compound & case & method & minimum Ag–S separation [Å] & distortion energy of the sheet [eV] \\
\hline
Ag adatom on free-standing 1L 1H-WS$_{2}$ with one top-face S atom exchanged for O & transition state for permeation through the layer & r²SCAN+rVV10 & 2.41 & 8.05 \\